DFT results

Compound	Space group	Case	Functional	Remark	Result
CaZnSn2As4	I-4, No. 82	temperature: 300, mass of: Ca, mass: 24.3	Boltzmann equation in r²SCAN+rVV10, with Ca's mass set to 24.3	-	mean lattice thermal conductivity at 300 K by the Boltzmann equation in r2SCAN, with one element's mass changed 1.62 W/(m K); lattice thermal conductivity in its best direction at 300 K by the Boltzmann equation in r2SCAN, with one element's mass changed 1.70 W/(m K); lattice thermal conductivity in its worst direction at 300 K by the Boltzmann equation in r2SCAN, with one element's mass changed 1.48 W/(m K); ratio of the best direction's lattice thermal conductivity to the worst's at 300 K by the Boltzmann equation in r2SCAN, with one element's mass changed 1.15; mean lattice thermal conductivity with one isotope of each element at 300 K by the Boltzmann equation in r2SCAN, with one element's mass changed 1.63 W/(m K); mean width of the phonons, as a share of their frequency, at 300 K by the Boltzmann equation in r2SCAN, with one element's mass changed 2.31 %
Mg2ZnTe3	Cc, No. 9	temperature: 300, mass of: Zn, mass: 24.3	Boltzmann equation in r²SCAN, with Zn's mass set to 24.3	-	mean lattice thermal conductivity at 300 K by the Boltzmann equation in r2SCAN, with one element's mass changed 12.46 W/(m K); lattice thermal conductivity in its best direction at 300 K by the Boltzmann equation in r2SCAN, with one element's mass changed 13.42 W/(m K); lattice thermal conductivity in its worst direction at 300 K by the Boltzmann equation in r2SCAN, with one element's mass changed 11.45 W/(m K); ratio of the best direction's lattice thermal conductivity to the worst's at 300 K by the Boltzmann equation in r2SCAN, with one element's mass changed 1.17; mean lattice thermal conductivity with one isotope of each element at 300 K by the Boltzmann equation in r2SCAN, with one element's mass changed 13.02 W/(m K); mean width of the phonons, as a share of their frequency, at 300 K by the Boltzmann equation in r2SCAN, with one element's mass changed 0.83 %
Mg2SnSiP4	I-4, No. 82	temperature: 300, mass of: P, mass: 74.9	Boltzmann equation in r²SCAN, with P's mass set to 74.9	-	mean lattice thermal conductivity at 300 K by the Boltzmann equation in r2SCAN, with one element's mass changed 17.49 W/(m K); lattice thermal conductivity in its best direction at 300 K by the Boltzmann equation in r2SCAN, with one element's mass changed 17.81 W/(m K); lattice thermal conductivity in its worst direction at 300 K by the Boltzmann equation in r2SCAN, with one element's mass changed 17.33 W/(m K); ratio of the best direction's lattice thermal conductivity to the worst's at 300 K by the Boltzmann equation in r2SCAN, with one element's mass changed 1.03; mean lattice thermal conductivity with one isotope of each element at 300 K by the Boltzmann equation in r2SCAN, with one element's mass changed 17.93 W/(m K); mean width of the phonons, as a share of their frequency, at 300 K by the Boltzmann equation in r2SCAN, with one element's mass changed 0.54 %
MgHgZn2S4	I-42m, No. 121	temperature: 300, mass of: Hg, mass: 112.4	Boltzmann equation in r²SCAN, with Hg's mass set to 112.4	-	mean lattice thermal conductivity at 300 K by the Boltzmann equation in r2SCAN, with one element's mass changed 4.56 W/(m K); lattice thermal conductivity in its best direction at 300 K by the Boltzmann equation in r2SCAN, with one element's mass changed 4.91 W/(m K); lattice thermal conductivity in its worst direction at 300 K by the Boltzmann equation in r2SCAN, with one element's mass changed 3.85 W/(m K); ratio of the best direction's lattice thermal conductivity to the worst's at 300 K by the Boltzmann equation in r2SCAN, with one element's mass changed 1.27; mean lattice thermal conductivity with one isotope of each element at 300 K by the Boltzmann equation in r2SCAN, with one element's mass changed 4.64 W/(m K); mean width of the phonons, as a share of their frequency, at 300 K by the Boltzmann equation in r2SCAN, with one element's mass changed 2.02 %
CsAcNb2O7	P4/mmm, No. 123	temperature: 300, mass of: Ac, mass: 138.9	Boltzmann equation in r²SCAN, with Ac's mass set to 138.9	-	mean lattice thermal conductivity at 300 K by the Boltzmann equation in r2SCAN, with one element's mass changed 2.92 W/(m K); lattice thermal conductivity in its best direction at 300 K by the Boltzmann equation in r2SCAN, with one element's mass changed 3.92 W/(m K); lattice thermal conductivity in its worst direction at 300 K by the Boltzmann equation in r2SCAN, with one element's mass changed 0.93 W/(m K); ratio of the best direction's lattice thermal conductivity to the worst's at 300 K by the Boltzmann equation in r2SCAN, with one element's mass changed 4.23; mean lattice thermal conductivity with one isotope of each element at 300 K by the Boltzmann equation in r2SCAN, with one element's mass changed 2.92 W/(m K); mean width of the phonons, as a share of their frequency, at 300 K by the Boltzmann equation in r2SCAN, with one element's mass changed 4.81 %
ilmenite-type MnSnO3	R-3	temperature: 300, mass of: Sn, mass: 47.9	Boltzmann equation in r²SCAN, with Sn's mass set to 47.9	without scattering by spins	mean lattice thermal conductivity at 300 K by the Boltzmann equation in r2SCAN, with one element's mass changed 7.85 W/(m K); lattice thermal conductivity in its best direction at 300 K by the Boltzmann equation in r2SCAN, with one element's mass changed 8.69 W/(m K); lattice thermal conductivity in its worst direction at 300 K by the Boltzmann equation in r2SCAN, with one element's mass changed 6.17 W/(m K); ratio of the best direction's lattice thermal conductivity to the worst's at 300 K by the Boltzmann equation in r2SCAN, with one element's mass changed 1.41; mean lattice thermal conductivity with one isotope of each element at 300 K by the Boltzmann equation in r2SCAN, with one element's mass changed 7.87 W/(m K); lattice thermal conductivity along a at 300 K by the Boltzmann equation in r2SCAN, with one element's mass changed 8.69 W/(m K)
HgWN2	P63/mmc, No. 194	temperature: 300, grain: 50, mass of: Hg, mass: 112.4	Boltzmann equation in r²SCAN, with Hg's mass set to 112.4	without scattering by electrons; metallic, and in good metals electrons carry most of the heat; the lattice part leaves out scattering by electrons, so may be too high	mean lattice thermal conductivity at 300 K by the Boltzmann equation in r2SCAN, with one element's mass changed 70.08 W/(m K); lattice thermal conductivity in its best direction at 300 K by the Boltzmann equation in r2SCAN, with one element's mass changed 84.39 W/(m K); lattice thermal conductivity in its worst direction at 300 K by the Boltzmann equation in r2SCAN, with one element's mass changed 41.47 W/(m K); ratio of the best direction's lattice thermal conductivity to the worst's at 300 K by the Boltzmann equation in r2SCAN, with one element's mass changed 2.04; mean lattice thermal conductivity with one isotope of each element at 300 K by the Boltzmann equation in r2SCAN, with one element's mass changed 76.81 W/(m K); lattice thermal conductivity along a at 300 K by the Boltzmann equation in r2SCAN, with one element's mass changed 84.39 W/(m K)
Ag2CuTaTe4	P-42m, No. 111	temperature: 300, mass of: Ag, mass: 300.0	Boltzmann equation in r²SCAN+rVV10, with Ag's mass set to 300	-	mean lattice thermal conductivity at 300 K by the Boltzmann equation in r2SCAN, with one element's mass changed 2.31 W/(m K); lattice thermal conductivity in its best direction at 300 K by the Boltzmann equation in r2SCAN, with one element's mass changed 2.47 W/(m K); lattice thermal conductivity in its worst direction at 300 K by the Boltzmann equation in r2SCAN, with one element's mass changed 2.23 W/(m K); ratio of the best direction's lattice thermal conductivity to the worst's at 300 K by the Boltzmann equation in r2SCAN, with one element's mass changed 1.11; mean lattice thermal conductivity with one isotope of each element at 300 K by the Boltzmann equation in r2SCAN, with one element's mass changed 2.32 W/(m K); mean width of the phonons, as a share of their frequency, at 300 K by the Boltzmann equation in r2SCAN, with one element's mass changed 2.09 %
InSiSe3	P-31m	temperature: 300, mass of: Se, mass: 127.6	Boltzmann equation in r²SCAN+rVV10, with Se's mass set to 127.6	-	mean lattice thermal conductivity at 300 K by the Boltzmann equation in r2SCAN, with one element's mass changed 3.41 W/(m K); lattice thermal conductivity in its best direction at 300 K by the Boltzmann equation in r2SCAN, with one element's mass changed 4.47 W/(m K); lattice thermal conductivity in its worst direction at 300 K by the Boltzmann equation in r2SCAN, with one element's mass changed 1.29 W/(m K); ratio of the best direction's lattice thermal conductivity to the worst's at 300 K by the Boltzmann equation in r2SCAN, with one element's mass changed 3.48; mean lattice thermal conductivity with one isotope of each element at 300 K by the Boltzmann equation in r2SCAN, with one element's mass changed 3.46 W/(m K); mean width of the phonons, as a share of their frequency, at 300 K by the Boltzmann equation in r2SCAN, with one element's mass changed 1.68 %
olivine-type Ca2SiSe4	-	temperature: 300, mass of: Se, mass: 16.0	Boltzmann equation in r²SCAN, with Se's mass set to 16	-	mean lattice thermal conductivity at 300 K by the Boltzmann equation in r2SCAN, with one element's mass changed 3.69 W/(m K); lattice thermal conductivity in its best direction at 300 K by the Boltzmann equation in r2SCAN, with one element's mass changed 4.69 W/(m K); lattice thermal conductivity in its worst direction at 300 K by the Boltzmann equation in r2SCAN, with one element's mass changed 2.51 W/(m K); ratio of the best direction's lattice thermal conductivity to the worst's at 300 K by the Boltzmann equation in r2SCAN, with one element's mass changed 1.87; mean lattice thermal conductivity with one isotope of each element at 300 K by the Boltzmann equation in r2SCAN, with one element's mass changed 3.74 W/(m K); mean width of the phonons, as a share of their frequency, at 300 K by the Boltzmann equation in r2SCAN, with one element's mass changed 1.95 %
Cu2InGaS4	I-42m, No. 121	temperature: 300, mass of: Cu, mass: 107.9	Boltzmann equation in r²SCAN, with Cu's mass set to 107.9	-	mean lattice thermal conductivity at 300 K by the Boltzmann equation in r2SCAN, with one element's mass changed 5.55 W/(m K); lattice thermal conductivity in its best direction at 300 K by the Boltzmann equation in r2SCAN, with one element's mass changed 6.00 W/(m K); lattice thermal conductivity in its worst direction at 300 K by the Boltzmann equation in r2SCAN, with one element's mass changed 4.65 W/(m K); ratio of the best direction's lattice thermal conductivity to the worst's at 300 K by the Boltzmann equation in r2SCAN, with one element's mass changed 1.29; mean lattice thermal conductivity with one isotope of each element at 300 K by the Boltzmann equation in r2SCAN, with one element's mass changed 5.60 W/(m K); mean width of the phonons, as a share of their frequency, at 300 K by the Boltzmann equation in r2SCAN, with one element's mass changed 1.84 %
chalcopyrite BeSnAs2	-	temperature: 300, mass of: Sn, mass: 72.6	Boltzmann equation in r²SCAN+rVV10, with Sn's mass set to 72.6	-	mean lattice thermal conductivity at 300 K by the Boltzmann equation in r2SCAN, with one element's mass changed 31.05 W/(m K); lattice thermal conductivity in its best direction at 300 K by the Boltzmann equation in r2SCAN, with one element's mass changed 32.73 W/(m K); lattice thermal conductivity in its worst direction at 300 K by the Boltzmann equation in r2SCAN, with one element's mass changed 27.70 W/(m K); ratio of the best direction's lattice thermal conductivity to the worst's at 300 K by the Boltzmann equation in r2SCAN, with one element's mass changed 1.18; mean lattice thermal conductivity with one isotope of each element at 300 K by the Boltzmann equation in r2SCAN, with one element's mass changed 31.93 W/(m K); mean width of the phonons, as a share of their frequency, at 300 K by the Boltzmann equation in r2SCAN, with one element's mass changed 0.33 %
MgZn2Te3	Cc, No. 9	temperature: 300, mass of: Zn, mass: 200.6	Boltzmann equation in r²SCAN, with Zn's mass set to 200.6	-	mean lattice thermal conductivity at 300 K by the Boltzmann equation in r2SCAN, with one element's mass changed 4.11 W/(m K); lattice thermal conductivity in its best direction at 300 K by the Boltzmann equation in r2SCAN, with one element's mass changed 4.43 W/(m K); lattice thermal conductivity in its worst direction at 300 K by the Boltzmann equation in r2SCAN, with one element's mass changed 3.79 W/(m K); ratio of the best direction's lattice thermal conductivity to the worst's at 300 K by the Boltzmann equation in r2SCAN, with one element's mass changed 1.17; mean lattice thermal conductivity with one isotope of each element at 300 K by the Boltzmann equation in r2SCAN, with one element's mass changed 4.20 W/(m K); mean width of the phonons, as a share of their frequency, at 300 K by the Boltzmann equation in r2SCAN, with one element's mass changed 1.43 %
Sr6ScGa(BO3)6	R-3, No. 148	temperature: 300, mass of: Sc, mass: 88.9	Boltzmann equation in r²SCAN, with Sc's mass set to 88.9	-	mean lattice thermal conductivity at 300 K by the Boltzmann equation in r2SCAN, with one element's mass changed 2.76 W/(m K); lattice thermal conductivity in its best direction at 300 K by the Boltzmann equation in r2SCAN, with one element's mass changed 3.16 W/(m K); lattice thermal conductivity in its worst direction at 300 K by the Boltzmann equation in r2SCAN, with one element's mass changed 2.55 W/(m K); ratio of the best direction's lattice thermal conductivity to the worst's at 300 K by the Boltzmann equation in r2SCAN, with one element's mass changed 1.24; mean lattice thermal conductivity with one isotope of each element at 300 K by the Boltzmann equation in r2SCAN, with one element's mass changed 2.77 W/(m K); mean width of the phonons, as a share of their frequency, at 300 K by the Boltzmann equation in r2SCAN, with one element's mass changed 2.23 %
Zn2SnSiSb4	I-4	temperature: 300, mass of: Zn, mass: 227.0	Boltzmann equation in r²SCAN, with Zn's mass set to 227	-	mean lattice thermal conductivity at 300 K by the Boltzmann equation in r2SCAN, with one element's mass changed 6.29 W/(m K); lattice thermal conductivity in its best direction at 300 K by the Boltzmann equation in r2SCAN, with one element's mass changed 6.38 W/(m K); lattice thermal conductivity in its worst direction at 300 K by the Boltzmann equation in r2SCAN, with one element's mass changed 6.11 W/(m K); ratio of the best direction's lattice thermal conductivity to the worst's at 300 K by the Boltzmann equation in r2SCAN, with one element's mass changed 1.04; mean lattice thermal conductivity with one isotope of each element at 300 K by the Boltzmann equation in r2SCAN, with one element's mass changed 6.46 W/(m K); mean width of the phonons, as a share of their frequency, at 300 K by the Boltzmann equation in r2SCAN, with one element's mass changed 1.10 %
TlP	F-43m	temperature: 300, mass of: P, mass: 204.4	Boltzmann equation in r²SCAN, with P's mass set to 204.4	without scattering by electrons; metallic, and in good metals electrons carry most of the heat; the lattice part leaves out scattering by electrons, so may be too high	mean lattice thermal conductivity at 300 K by the Boltzmann equation in r2SCAN, with one element's mass changed 9.48 W/(m K); lattice thermal conductivity in its best direction at 300 K by the Boltzmann equation in r2SCAN, with one element's mass changed 9.48 W/(m K); lattice thermal conductivity in its worst direction at 300 K by the Boltzmann equation in r2SCAN, with one element's mass changed 9.48 W/(m K); ratio of the best direction's lattice thermal conductivity to the worst's at 300 K by the Boltzmann equation in r2SCAN, with one element's mass changed 1.00; mean lattice thermal conductivity with one isotope of each element at 300 K by the Boltzmann equation in r2SCAN, with one element's mass changed 9.50 W/(m K); lattice thermal conductivity along a at 300 K by the Boltzmann equation in r2SCAN, with one element's mass changed 9.48 W/(m K)
Mg2CdZnS4	Pmn21, No. 31	temperature: 300, mass of: Mg, mass: 88.9	Boltzmann equation in r²SCAN, with Mg's mass set to 88.9	-	mean lattice thermal conductivity at 300 K by the Boltzmann equation in r2SCAN, with one element's mass changed 12.13 W/(m K); lattice thermal conductivity in its best direction at 300 K by the Boltzmann equation in r2SCAN, with one element's mass changed 12.93 W/(m K); lattice thermal conductivity in its worst direction at 300 K by the Boltzmann equation in r2SCAN, with one element's mass changed 11.35 W/(m K); ratio of the best direction's lattice thermal conductivity to the worst's at 300 K by the Boltzmann equation in r2SCAN, with one element's mass changed 1.14; mean lattice thermal conductivity with one isotope of each element at 300 K by the Boltzmann equation in r2SCAN, with one element's mass changed 12.92 W/(m K); mean width of the phonons, as a share of their frequency, at 300 K by the Boltzmann equation in r2SCAN, with one element's mass changed 1.00 %
SrCaP2	P-62m, No. 189	temperature: 300, grain: 20, mass of: Sr, mass: 40.1	Boltzmann equation in r²SCAN, with Sr's mass set to 40.1	-	mean lattice thermal conductivity at 300 K by the Boltzmann equation in r2SCAN, with one element's mass changed 4.35 W/(m K); lattice thermal conductivity in its best direction at 300 K by the Boltzmann equation in r2SCAN, with one element's mass changed 4.40 W/(m K); lattice thermal conductivity in its worst direction at 300 K by the Boltzmann equation in r2SCAN, with one element's mass changed 4.25 W/(m K); ratio of the best direction's lattice thermal conductivity to the worst's at 300 K by the Boltzmann equation in r2SCAN, with one element's mass changed 1.03; mean lattice thermal conductivity with one isotope of each element at 300 K by the Boltzmann equation in r2SCAN, with one element's mass changed 4.38 W/(m K); mean width of the phonons, as a share of their frequency, at 300 K by the Boltzmann equation in r2SCAN, with one element's mass changed 1.60 %
ilmenite-type ZnSnO3	R-3, No. 148	temperature: 300, mass of: Sn, mass: 72.6	Boltzmann equation in r²SCAN, with Sn's mass set to 72.6	-	mean lattice thermal conductivity at 300 K by the Boltzmann equation in r2SCAN, with one element's mass changed 7.10 W/(m K); lattice thermal conductivity in its best direction at 300 K by the Boltzmann equation in r2SCAN, with one element's mass changed 7.85 W/(m K); lattice thermal conductivity in its worst direction at 300 K by the Boltzmann equation in r2SCAN, with one element's mass changed 5.61 W/(m K); ratio of the best direction's lattice thermal conductivity to the worst's at 300 K by the Boltzmann equation in r2SCAN, with one element's mass changed 1.40; mean lattice thermal conductivity with one isotope of each element at 300 K by the Boltzmann equation in r2SCAN, with one element's mass changed 7.18 W/(m K); mean width of the phonons, as a share of their frequency, at 300 K by the Boltzmann equation in r2SCAN, with one element's mass changed 2.20 %
Li2PtO2	Immm	temperature: 300, mass of: Li, mass: 23.0	Boltzmann equation in r²SCAN, with Li's mass set to 23	-	mean lattice thermal conductivity at 300 K by the Boltzmann equation in r2SCAN, with one element's mass changed 10.30 W/(m K); lattice thermal conductivity in its best direction at 300 K by the Boltzmann equation in r2SCAN, with one element's mass changed 16.01 W/(m K); lattice thermal conductivity in its worst direction at 300 K by the Boltzmann equation in r2SCAN, with one element's mass changed 6.57 W/(m K); ratio of the best direction's lattice thermal conductivity to the worst's at 300 K by the Boltzmann equation in r2SCAN, with one element's mass changed 2.43; mean lattice thermal conductivity with one isotope of each element at 300 K by the Boltzmann equation in r2SCAN, with one element's mass changed 10.52 W/(m K); mean width of the phonons, as a share of their frequency, at 300 K by the Boltzmann equation in r2SCAN, with one element's mass changed 2.43 %
ZnGaAsS	R3m, No. 160	temperature: 300, mass of: S, mass: 74.9	Boltzmann equation in r²SCAN, with S's mass set to 74.9	-	mean lattice thermal conductivity at 300 K by the Boltzmann equation in r2SCAN, with one element's mass changed 16.68 W/(m K); lattice thermal conductivity in its best direction at 300 K by the Boltzmann equation in r2SCAN, with one element's mass changed 16.91 W/(m K); lattice thermal conductivity in its worst direction at 300 K by the Boltzmann equation in r2SCAN, with one element's mass changed 16.22 W/(m K); ratio of the best direction's lattice thermal conductivity to the worst's at 300 K by the Boltzmann equation in r2SCAN, with one element's mass changed 1.04; mean lattice thermal conductivity with one isotope of each element at 300 K by the Boltzmann equation in r2SCAN, with one element's mass changed 17.11 W/(m K); mean width of the phonons, as a share of their frequency, at 300 K by the Boltzmann equation in r2SCAN, with one element's mass changed 0.91 %
RhSnS	P21/c, No. 14	temperature: 300, mass of: S, mass: 75.0	Boltzmann equation in r²SCAN, with S's mass set to 75	-	mean lattice thermal conductivity at 300 K by the Boltzmann equation in r2SCAN, with one element's mass changed 11.77 W/(m K); lattice thermal conductivity in its best direction at 300 K by the Boltzmann equation in r2SCAN, with one element's mass changed 11.93 W/(m K); lattice thermal conductivity in its worst direction at 300 K by the Boltzmann equation in r2SCAN, with one element's mass changed 11.50 W/(m K); ratio of the best direction's lattice thermal conductivity to the worst's at 300 K by the Boltzmann equation in r2SCAN, with one element's mass changed 1.04; mean lattice thermal conductivity with one isotope of each element at 300 K by the Boltzmann equation in r2SCAN, with one element's mass changed 12.11 W/(m K); mean width of the phonons, as a share of their frequency, at 300 K by the Boltzmann equation in r2SCAN, with one element's mass changed 0.48 %
CuHgInTe3	C2221, No. 20	temperature: 300, mass of: Hg, mass: 89.2	Boltzmann equation in r²SCAN, with Hg's mass set to 89.2	without scattering by electrons	mean lattice thermal conductivity at 300 K by the Boltzmann equation in r2SCAN, with one element's mass changed 2.51 W/(m K); lattice thermal conductivity in its best direction at 300 K by the Boltzmann equation in r2SCAN, with one element's mass changed 2.81 W/(m K); lattice thermal conductivity in its worst direction at 300 K by the Boltzmann equation in r2SCAN, with one element's mass changed 1.98 W/(m K); ratio of the best direction's lattice thermal conductivity to the worst's at 300 K by the Boltzmann equation in r2SCAN, with one element's mass changed 1.42; mean lattice thermal conductivity with one isotope of each element at 300 K by the Boltzmann equation in r2SCAN, with one element's mass changed 2.52 W/(m K); lattice thermal conductivity along a at 300 K by the Boltzmann equation in r2SCAN, with one element's mass changed 1.98 W/(m K)
Ba2La2O5	Cmce	temperature: 300, mass of: Ba, mass: 87.6	Boltzmann equation in r²SCAN, with Ba's mass set to 87.6	-	mean lattice thermal conductivity at 300 K by the Boltzmann equation in r2SCAN, with one element's mass changed 1.80 W/(m K); lattice thermal conductivity in its best direction at 300 K by the Boltzmann equation in r2SCAN, with one element's mass changed 2.02 W/(m K); lattice thermal conductivity in its worst direction at 300 K by the Boltzmann equation in r2SCAN, with one element's mass changed 1.53 W/(m K); ratio of the best direction's lattice thermal conductivity to the worst's at 300 K by the Boltzmann equation in r2SCAN, with one element's mass changed 1.32; mean lattice thermal conductivity with one isotope of each element at 300 K by the Boltzmann equation in r2SCAN, with one element's mass changed 1.80 W/(m K); mean width of the phonons, as a share of their frequency, at 300 K by the Boltzmann equation in r2SCAN, with one element's mass changed 5.60 %